DFT results

| Formula | Symmetry | Case | Functional | Result | observed |
|---|---|---|---|---|---|
| wolframite-type nickel molybdate | - | - | r2SCAN+U | density 5.70 g/cm³; energy above competing phases -65 meV/atom | - |
| thortveitite (Sc2Si2O7) | C2/m | - | DFT (r2SCAN) | density 3.39 g/cm³; cohesive energy 6.83 eV/atom | density = 3.39 g/cm³ |
| silicon ditelluride (SiTe2) | I-43m | - | DFT (r2SCAN) | bulk modulus 12 GPa | - |
| Al2SrLi2O2N2 | P42/m | - | r2SCAN+U ΔSCF, scaled to measurement | estimated energy of Ce³⁺'s lowest 4f-5d absorption 2.52 eV | - |
| ordered Mg0.5Hg0.5O | R-3m | Li substitutional on Mg | the study of a defect (r2SCAN+rVV10, against HSE06's band edges, with one trapped carrier's self-interaction removed) | defect's formation energy in mid-gap, under the growth that favours it 1.47 eV | - |
| MgLi7Si8O7N9 | P1 | - | r2SCAN+rVV10 | volume 9.9 Å³/atom | - |
| Au5Ta6C4 | P-3m1 | - | DFT (r2SCAN) | volume 14.6 Å³/atom | - |
| Ga2Th2KGe2N2 | R-3m | - | r2SCAN+rVV10 | volume 23.2 Å³/atom | - |